Simulation summary

SrPdCl6 (space group R-3m)
functional: r2SCAN+rVV10
pressure coefficient of the band gap dE_g/dP: -117 meV/GPa
calculated band gap volume deformation potential: 1.84 eV
calculated slope of the minimum direct gap vs. ln(V/V_0): 2.06 eV
bulk modulus: 15.7 GPa

NiFeF4 (space group Pnc2)
functional: r2SCAN+U
pressure coefficient of the band gap dE_g/dP: 1.4 meV/GPa
calculated band gap volume deformation potential: -0.15 eV
logarithmic derivative of the magnetic moment with respect to volume: 0.05
bulk modulus: 109 GPa

YMnF5 (space group C2/c)
functional: r2SCAN+U
pressure coefficient of the band gap dE_g/dP: -36.9 meV/GPa
calculated band gap volume deformation potential: 3.21 eV
calculated slope of the minimum direct gap vs. ln(V/V_0): 3.11 eV
logarithmic derivative of the magnetic moment with respect to volume: 0.03
bulk modulus: 87.0 GPa

MgTe (space group P42/mnm)
functional: r2SCAN+rVV10
pressure coefficient of the band gap dE_g/dP: 103 meV/GPa
calculated band gap volume deformation potential: -3.42 eV
calculated slope of the minimum direct gap vs. ln(V/V_0): -3.42 eV
bulk modulus: 33.2 GPa

CuZrNS (space group R-3m)
functional: DFT-r2SCAN
pressure coefficient of the band gap dE_g/dP: 21.5 meV/GPa
calculated band gap volume deformation potential: -3.14 eV
calculated slope of the minimum direct gap vs. ln(V/V_0): -4.47 eV
bulk modulus: 146 GPa

germanium(IV) oxide (space group I-42d)
functional: DFT-r2SCAN
pressure coefficient of the band gap dE_g/dP: 31.8 meV/GPa
calculated band gap volume deformation potential: -0.87 eV
calculated slope of the minimum direct gap vs. ln(V/V_0): -2.90 eV
bulk modulus: 27.5 GPa
expt.: GeO2 (amorphous): bulk modulus 23 GPa

Cs2NbF6 (space group P-3m1)
functional: DFT-r2SCAN
pressure coefficient of the band gap dE_g/dP: -9.6 meV/GPa
calculated band gap volume deformation potential: 0.25 eV
calculated slope of the minimum direct gap vs. ln(V/V_0): 0.11 eV
logarithmic derivative of the magnetic moment with respect to volume: 0.03
bulk modulus: 25.6 GPa

Ba2Cu3O5 (space group Cmmm)
functional: DFT-r2SCAN
pressure coefficient of the band gap dE_g/dP: 3.4 meV/GPa
calculated band gap volume deformation potential: -0.34 eV
calculated slope of the minimum direct gap vs. ln(V/V_0): -0.56 eV
logarithmic derivative of the magnetic moment with respect to volume: 0.11
bulk modulus: 98.4 GPa

KYb2F7 (space group Cmmm)
functional: DFT-r2SCAN
pressure coefficient of the band gap dE_g/dP: 2.2 meV/GPa
calculated band gap volume deformation potential: -0.14 eV
calculated slope of the minimum direct gap vs. ln(V/V_0): -0.13 eV
logarithmic derivative of the magnetic moment with respect to volume: 0.00
bulk modulus: 62.3 GPa

Mg6Sn2Ge (space group P-3m1)
functional: DFT-r2SCAN
pressure coefficient of the band gap dE_g/dP: -16.8 meV/GPa
calculated band gap volume deformation potential: 0.82 eV
calculated slope of the minimum direct gap vs. ln(V/V_0): -3.73 eV
bulk modulus: 48.7 GPa

CsErS2 (space group R-3m)
functional: r2SCAN+rVV10
remark: 4f levels left out
pressure coefficient of the band gap dE_g/dP: -42.9 meV/GPa
calculated band gap volume deformation potential: 2.12 eV
calculated slope of the minimum direct gap vs. ln(V/V_0): 1.55 eV
bulk modulus: 49.5 GPa

Fr2RbInF6 (space group Fm-3m)
functional: DFT-r2SCAN
pressure coefficient of the band gap dE_g/dP: 80.3 meV/GPa
calculated band gap volume deformation potential: -2.80 eV
calculated slope of the minimum direct gap vs. ln(V/V_0): -4.85 eV
bulk modulus: 34.8 GPa

POCl3 (space group Pnma)
functional: r2SCAN+rVV10
pressure coefficient of the band gap dE_g/dP: 8.7 meV/GPa
calculated band gap volume deformation potential: -0.09 eV
calculated slope of the minimum direct gap vs. ln(V/V_0): -0.09 eV
bulk modulus: 10.7 GPa

Sr2Ti7O16 (space group R-3)
functional: DFT-r2SCAN
pressure coefficient of the band gap dE_g/dP: 13.4 meV/GPa
calculated band gap volume deformation potential: -2.78 eV
calculated slope of the minimum direct gap vs. ln(V/V_0): -3.19 eV
bulk modulus: 207 GPa

Sr2InVO6 (space group Fm-3m)
functional: DFT-r2SCAN
pressure coefficient of the band gap dE_g/dP: 15.3 meV/GPa
calculated band gap volume deformation potential: -2.56 eV
calculated slope of the minimum direct gap vs. ln(V/V_0): -2.70 eV
bulk modulus: 168 GPa

C12H14AgN3O3S (space group Pc)
functional: r2SCAN+rVV10
pressure coefficient of the band gap dE_g/dP: -69.7 meV/GPa
calculated band gap volume deformation potential: 1.23 eV
calculated slope of the minimum direct gap vs. ln(V/V_0): 1.23 eV
bulk modulus: 17.7 GPa